Calculated properties

GaN capped with Si3N4 on its polar surfaces, N atom (bonded to 1 H at 1.02 Å and 3 Ga at 1.93 to 1.95 Å; bonded to the added H; 0.9 Å into the GaN from the interface at the N face (000-1) of GaN) at interstitial H (charge +1; 0.2 Å into the amorphous Si3N4 from the interface at the N face (000-1) of GaN) in a stack / r2SCAN ΔSCF on HSE06 geometries (remark: atoms' shifts narrowly missed their lab check; one small model of the interface) / N 1s core-level shift (CLS) referenced to the same atom in the defect-free cell: 2.59 eV
Al0.25Ga0.75N capped with Si3N4 on its polar surfaces, N atom (bonded to 1 H at 1.05 Å, 1 N at 1.52 Å and 2 Si at 1.92 to 1.96 Å; 1.5 Å from the defect's centre; 2.2 Å into the amorphous Si3N4 from the interface at the metal face (0001) of Al0.25Ga0.75N) at an N dangling bond (backed by two Si and one Ga) (charge +1; 1.4 Å into the amorphous Si3N4 from the interface at the metal face (0001) of Al0.25Ga0.75N) in a stack / HSE06 ΔSCF (remark: atoms' shifts narrowly missed their lab check; one small model of the interface; includes this model's interface dipole) / N 1s XPS peak shift towards higher binding energy from the mean peak position inside defect-free Al0.25Ga0.75N: 3.74 eV
clean AlN(10-10) surface, N atom (in C2H8NSi; bonded to 2 C and Si, and to Al of the surface) of reacted SiH3(NMe2) (split into C2H8NSi (on Al and N) and H (on Al)), adsorbed at an areal density of 1.08/nm² / HSE06 ΔSCF on r2SCAN+rVV10 geometries (remark: not checked against measurements; other products may be lower) / core-level N 1s binding-energy shift (relative to N bonded to 2 C and Si in gaseous SiH3(NMe2)): 0.51 eV
SiO2 (amorphous, dried, strained and exposed Si, free OH: 1.4/nm²), N atom (in C2H6N; bonded to 2 C, and to Si of the surface) of reacted Ta(NMe2)5 (split into C8H24N4Ta (on O) and C2H6N (on Si)), adsorbed at an areal density of 0.69/nm² / HSE06 ΔSCF on r2SCAN+rVV10 geometries (remark: not checked against measurements; one small patch, and a learned potential made the glass; the surface is metastable, as it has a lower form; other products may be lower) / nitrogen 1s core-level binding-energy shift relative to N bonded to 2 C and Ta in gaseous Ta[N(CH3)2]5, mean of 5 atoms of this kind: 1.62 eV
non-crystalline Ta2O5 carrying 4.7 OH per nm² of surface, N atom (in C9H17N2Zr; bonded to 2 C and Zr; one of 2 alike) of the adsorbed product of the step O-H* + ZrCp(NMe2)3 → O-Zr(C5H5)(NMe2)2* + HNMe2, adsorbed at an areal density of 0.79/nm² / HSE06 ΔSCF on r2SCAN+rVV10 geometries (remark: not checked against measurements; one small patch, and a learned potential made the glass; the surface is metastable, as it has a lower form; the product may have lower forms) / N 1s chemical shift relative to N bonded to 2 C and Zr in gaseous cyclopentadienyltris(dimethylamido)zirconium, averaged over 3 such atoms: -0.10 eV
OH/H-terminated Ge(100)-(2×1) (one of each per dimer, all OH on the same side of the dimer row), N atom (in C6H18N3Zr; bonded to 2 C and Zr; one of 3 alike) of the adsorbed product of the step O-H* + Zr(NMe2)4 → O-Zr(NMe2)3* + HNMe2, adsorbed at an areal density of 0.78/nm² / HSE06 ΔSCF on r2SCAN+rVV10 geometries (remark: not checked against measurements; the product may have lower forms) / nitrogen 1s binding energy minus that of nitrogen bonded to 2 carbon atoms and one zirconium atom in gaseous Zr(NMe2)4: -0.26 eV
Al0.25Ga0.75N capped with SiO2 on its polar surfaces, N atom (bonded to 1 Al at 1.88 Å and 3 Ga at 1.92 to 1.95 Å; 3.4 Å from the defect's centre; 3.9 Å into the Al0.25Ga0.75N from the interface at the metal face (0001) of Al0.25Ga0.75N) at a Ga dangling bond (backed by three N) with Si in place of the Ga (charge 0; 0.5 Å into the Al0.25Ga0.75N from the interface at the metal face (0001) of Al0.25Ga0.75N) in a stack / HSE06 ΔSCF (remark: atoms' shifts narrowly missed their lab check; one small model of the interface) / N 1s core-level shift (CLS) referenced to the same atom in the defect-free cell: -0.04 eV
SiO2 on the polar faces of GaN, N atom (bonded to 4 Ga at 1.86 to 1.99 Å; 3.1 Å from the defect's centre; 1.4 Å into the GaN from the interface at the Ga face (0001) of GaN) at an N vacancy (charge +3; 3.9 Å into the GaN from the interface at the Ga face (0001) of GaN) in a stack / r2SCAN ΔSCF on HSE06 geometries (remark: atoms' shifts narrowly missed their lab check; one small model of the interface; an unsure alignment) / N 1s XPS peak shift towards higher binding energy from the mean peak position inside defect-free GaN: 1.33 eV
h-BN in P63/mmc, B on N's site next to Mg on B's site, at the measured lattice, charge +1, atom: N with 3 B at 1.47 to 1.48 Å and 1 Mg at 2.26 Å, 2.3 Å from the defect / r2SCAN ΔSCF (remark: such values missed their lab check) / binding-energy shift of the N 1s photoemission peak from its position in the defect-free material: 1.62 eV / initial-state term of ΔEB(N 1s) (defective minus perfect crystal): 1.75 eV / core-hole screening component of the nitrogen 1s XPS chemical shift vs. the defect-free crystal: -0.13 eV
hydroxylated (0001) surface of α-Al2O3 with OH coverages of 5.1 nm⁻² (terminal) and 5.1 nm⁻² (bridging), N atom (in NH4, which has no bond to the surface; bonded to 4 H; donating 5 H bonds to O) of reacted NH3 (turned into NH4 (with H from the slab, with no bond to the surface)), adsorbed at an areal density of 0.73/nm² / r2SCAN ΔSCF on r2SCAN+rVV10 geometries (remark: not checked against measurements; other products may be lower) / nitrogen 1s core-electron binding energy shift (ΔCEBE) from N bonded to 3 H in gaseous NH3: 1.51 eV / N 1s XPS shift due to initial-state effects, relative to N with 3 bonded H neighbors in NH3 vapor: 3.03 eV / screening term in ΔEB(N 1s) relative to N bound to 3 H in NH3(g): -1.52 eV
β-Si3N4(0001) with 6.0 NH2 and 6.0 NH per nm², N atom (in a molecule with no bond to the surface; bonded to H, C and Si; one of 2 alike) of intact adsorbed SiH2(NHtBu)2, coverage 0.67 per nm² / PBEsol ΔSCF on r2SCAN+rVV10 geometries (remark: not checked against measurements) / core-level N 1s binding-energy shift (relative to N bonded to H, C and Si in gaseous SiH2(NHtBu)2): -1.40 eV
hydroxylated anatase TiO2(001) at a terminal OH coverage of 4.7 nm⁻², N atom (in C11H24HfN3; bonded to 2 C and Hf; N-C 1.45 Å, N-Hf 2.08 Å) of reacted HfCp(NMe2)3 (turned into C11H24HfN3 (with H from the slab, on O)), adsorbed at an areal density of 0.78/nm² / r2SCAN ΔSCF on r2SCAN+rVV10 geometries (remark: not checked against measurements; the real surface's full reconstruction is left out; other products may be lower) / nitrogen 1s core-electron binding-energy shift relative to N bonded to 2 C and Hf in gaseous HfCp(NMe2)3, averaged over 3 such atoms: -0.36 eV / initial-state N 1s binding energy shift vs. N bonded to 2 C and Hf in gas-phase HfCp(NMe2)3, mean of 3 such atoms: 0.49 eV / ΔEFS(N 1s) relative to N bonded to 2 C and Hf in gaseous HfCp(NMe2)3, mean over 3 such atoms: -0.85 eV
hydroxylated wz-ZnO(0001) (5.6 μ-OH nm⁻²), N atom (bonded to 2 C and Hf, and to Zn of the surface; one of 2 alike) of intact adsorbed Hf(NMe2)4, adsorbed at an areal density of 0.92/nm² / r2SCAN ΔSCF on r2SCAN+rVV10 geometries (remark: not checked against measurements; the slab has an unscreened polarization field; a bond of the surface opens) / N 1s CLS vs. the N site with one Hf and 2 C as bonded neighbours in gas-phase TDMAHf: -1.70 eV / ΔBE_initial(N 1s) relative to N bound to 2 C and Hf in gas-phase TDMAHf: -0.51 eV / final-state relaxation part of the N 1s chemical shift relative to N bonded to 2 C and one Hf in an isolated Hf(NMe2)4 molecule: -1.19 eV
non-crystalline InGaZnO4 carrying 6.9 OH per nm² of surface, N atom (in C4H13N2OSn; bonded to 2 C and Sn) of the adsorbed product of the step O-Sn(NMe2)3* + H2O → O-Sn(NMe2)2(OH)* + HNMe2 (earlier: Sn(NMe2)4 binds at O-H and loses NMe2 as HNMe2), adsorbed at an areal density of 0.86/nm² / PBEsol ΔSCF on r2SCAN+rVV10 geometries (remark: not checked against measurements; one small patch, and a learned potential made the glass; the surface is metastable, as it has a lower form; the product may have lower forms) / shift in N 1s binding energy from that of N bonded to 2 C and Sn in tetrakis(dimethylamido)tin(IV) vapour: -1.27 eV
pristine bixbyite-type In2O3(111), N atom (bonded to 2 C and Hf, and to In of the surface; one of 2 alike) of intact adsorbed Hf(NMe2)4, adsorbed at an areal density of 0.56/nm² / r2SCAN ΔSCF on r2SCAN+rVV10 geometries (remark: not checked against measurements) / N 1s CLS vs. the N site with one Hf and 2 C as bonded neighbours in gas-phase TDMAHf: 0.75 eV / ΔBE_initial(N 1s) relative to N bound to 2 C and Hf in gas-phase TDMAHf: 1.95 eV / final-state relaxation part of the N 1s chemical shift relative to N bonded to 2 C and one Hf in an isolated Hf(NMe2)4 molecule: -1.20 eV
bare m-HfO2(-111) surface, N atom (bonded to 2 C and Sn; one of 2 alike) of intact adsorbed Sn(NMe2)4, adsorbed at an areal density of 0.76/nm² / HSE06 ΔSCF on r2SCAN+rVV10 geometries (remark: not checked against measurements) / shift in N 1s binding energy from that of N bonded to 2 C and Sn in tetrakis(dimethylamido)tin(IV) vapour: -0.97 eV
Al0.25Ga0.75N/GaN(0001) with the Al0.25Ga0.75N coherently strained to the substrate, N atom (bonded to 3 Ga at 1.87 to 2.00 Å and 1 Al at 1.94 Å; 3.2 Å from the defect's centre; 1.0 Å into the Al0.25Ga0.75N from the interface at the Ga face (0001) of GaN) at an N vacancy (charge +3; 1.6 Å into the GaN from the interface at the Ga face (0001) of GaN) in a stack / r2SCAN ΔSCF on HSE06 geometries (remark: atoms' shifts narrowly missed their lab check; one small model of the interface; the alloy is an ordered stand-in; includes this model's interface dipole) / N 1s XPS peak shift towards higher binding energy from the mean peak position inside defect-free GaN: 1.33 eV
SiO2 on the Si3N4 substrate, N atom (bonded to 1 H at 1.01 Å, 1 P at 1.70 Å and 1 Si at 1.73 Å; bonded to the added P; 0.5 Å into the amorphous Si3N4 from the interface) at a Si dangling bond (backed by three N) with P in place of the Si (charge 0; 2.1 Å into the amorphous Si3N4 from the interface) in a stack / PBEsol ΔSCF on HSE06 geometries (remark: atoms' shifts narrowly missed their lab check; one small model of the interface) / ΔEB(N 1s) referenced to the average line position inside the a-Si3N4 layer without the defect: 1.03 eV / initial-state term of the N 1s XPS chemical shift, measured from the mean peak position within the amorphous Si3N4 layer of the model without the defect: 0.63 eV / core-hole relaxation contribution to the N 1s chemical shift vs. the defect-free a-Si3N4 interior average: 0.40 eV